When Zr3C in R-3m is calculated with r²SCAN, the maximum phonon energy is 72 meV. We ran PBEsol with spin–orbit coupling on Ta2V3Si in P6_3/mmc and found that its maximum phonon energy is 54 meV. We ran r²SCAN on Ta5Sb4 in I4/m and found that its maximum phonon energy is 28 meV. When NiCuSb2 in P-3m1 is calculated with r²SCAN, the maximum phonon energy is 29 meV. We ran r²SCAN on YPd3S4 in Pm-3n and found that its maximum phonon energy is 46 meV. When CsCl-type ScPd is calculated with r²SCAN, the maximum phonon energy is 34 meV. When TiNb3Ir4 in P4/mmm is calculated with PBEsol with spin–orbit coupling, the maximum phonon energy is 47 meV. When Ni3Sn4 in R-3m is calculated with PBEsol with spin–orbit coupling, the maximum phonon energy is 30 meV. We ran r²SCAN on ScCuSi in Pnma and found that its maximum phonon energy is 46 meV. We ran r²SCAN on CoNiSi4 in P4/mmm and found that its maximum phonon energy is 54 meV. When Ni3Sn-type LaAl3 in P63/mmc is calculated with r²SCAN, the maximum phonon energy is 41 meV. When CrP2 in C2/m is calculated with r²SCAN, the maximum phonon energy is 65 meV. We ran r²SCAN on Ta2Te in P4/nmm and found that its maximum phonon energy is 23 meV. When Ti5P3 in Pnma is calculated with GGA-PBEsol, the maximum phonon energy is 58 meV. When HfZnGaAl in Pmmm is calculated with PBEsol with spin–orbit coupling, the maximum phonon energy is 40 meV. We ran r²SCAN on BiIn3Te2 in I4/mmm and found that its maximum phonon energy is 16 meV. When Ta4N5 in I4/m is calculated with r²SCAN, the maximum phonon energy is 89 meV. When NiAs-type IrSn is calculated with r²SCAN, the maximum phonon energy is 25 meV. When CaCu2Ge2 in I4/mmm is calculated with r²SCAN, the maximum phonon energy is 30 meV. When LaPd2Ga3 in P6/mmm is calculated with r²SCAN, the maximum phonon energy is 31 meV. When Li2AgSn in F-43m is calculated with PBEsol with spin–orbit coupling, the maximum phonon energy is 45 meV. When negative charge carriers (e⁻) in cuprite red copper oxide is calculated with PBEsol on HSE06 bands, the maximum phonon energy is 83 meV. We ran r²SCAN on PrAu3Al7 in R-3c and found that its maximum phonon energy is 43 meV. When A15 Zr3Au is calculated with PBEsol with spin–orbit coupling, the maximum phonon energy is 30 meV.